CaPdAlSi2 (calcium palladium aluminum silicide) (I-4m2, no. 119), +1.2% equibiaxial strain in (100) / r²SCAN / V/N: 17.8 Å³/atom
YMn2Ga2C (P4/mmm) / MACE-MPA-0 (machine-learned potential) / elastic tensor component C44: 80.94 GPa / Poisson's ratio (Voigt–Reuss–Hill average): 0.232 / longitudinal sound velocity v_l (polycrystalline): 5.773 km/s / polycrystalline shear wave velocity: 3.409 km/s / Debye temperature from elastic constants: 462.5 K
Ca2CdO3 (calcium cadmium oxide) (Immm, no. 71) / r²SCAN / conduction-band effective mass: 0.36 m0
Sc2In2O (scandium indium oxide) (R-3m, no. 166) / MACE-MPA-0 (machine-learned potential) / elastic tensor component C44: 5.32 GPa / Poisson's ratio (Voigt–Reuss–Hill average): 0.365 / longitudinal sound velocity v_l (polycrystalline): 4.226 km/s / polycrystalline shear wave velocity: 1.949 km/s / Debye temperature from elastic constants: 245.0 K
Ca4ZnO5 (I4) / rigid-ion Morse (force field) / G_VRH: 67.44 GPa / VRH Young's modulus: 170.1 GPa / elastic tensor component C11: 242.5 GPa / elastic tensor component C12: 77.97 GPa / elastic tensor component C13: 50.12 GPa / elastic tensor component C33: 230.5 GPa
TiPtNi2 (Cmcm) / r²SCAN / EPC constant λ: 0.173 / electron mean free path at 300 K: 44.84 nm
RbY2InS4 (rubidium yttrium indium sulfide) (P-6m2, no. 187) / BEEF-vdW / lowest optical-branch frequency at the BZ center (negative for an imaginary mode): 33.83 cm⁻¹
Ag2SiSe3 (C2/c, no. 15) / HSE / theoretical E_gap: 1.08 eV
FrCdICl2 (P4/mmm, no. 123) / GGA-PBEsol (remark: doubtful: the cell and its end members may not have kept one structure) / energy of mixing ΔE_mix (reference states: FrCdCl3 and FrCdI3, both in space group Pm-3m): 36.96 meV/atom
TiV2MoO6 (titanium vanadium molybdenum oxide) (R3, no. 146) / r²SCAN (remark: doubtful) / length of lattice vector a: 5.013 Å / c: 14.39 Å / D_calc: 5.438 g/cm3 / average nearest-neighbor distance: 1.972 Å
AgGaSe2O8 (C2/m, no. 12) / WC / theoretical E_gap: 1.42 eV
intermetallic Sr2Cu2Al (Immm, no. 71) / HSE / bulk elastic modulus: 32 GPa
TiSi5C6 (P3m1, no. 156) / PET-OMat-S (machine-learned potential) / enthalpy of formation: -0.19 eV per atom
intermetallic HfAu5Al (P4/mmm, no. 123) / GGA-PBEsol (remark: without LO-TO splitting) / highest phonon wavenumber at q = 0 (without LO–TO splitting): 292 cm⁻¹
intermetallic CrWMo2Pt8 (I4/mmm, no. 139) / GGA-PBEsol / Poisson's ratio (Voigt–Reuss–Hill average): 0.304 / longitudinal sound velocity v_l (polycrystalline): 4.908 km/s / polycrystalline shear wave velocity: 2.603 km/s / Debye temperature from elastic constants: 353.4 K
NaLiTeO4 (I-4, no. 82), uniaxially strained by +2.4% along [110] / B3LYP / theoretical E_gap: 4.86 eV